DFT results

When a surface W atom (bonded to H, O and 10 W; 1.2 Å below the adsorbate-free surface's top heavy atom) beside the adsorbed product of the step H2S → SH* + H* (H2S dissociates at a bond to H) on W(110), with half a layer of O in threefold hollows (2×1) (coverage 0.88 per nm²) is calculated with r2SCAN+rVV10 (remark: the product may have lower forms), the bonded W–H distance is 1.86 Å, the bonded W–O distance is 2.06 Å, the min. W-W bond distance is 2.65 Å and the longest W–W bond length is 3.22 Å.